Simulation summary

[DFT-HSE06] gallium arsenide (GaAs), Fe_Ga defect, charge-neutral, N↑ − N↓ = 5 (remark: its small supercell probably lowers the symmetry): Fe-As bond length (4 nearest As atoms) = 2.45 Å, k_stretch(Fe–As) for the 4 nearest As atoms = 5.6 eV/Å²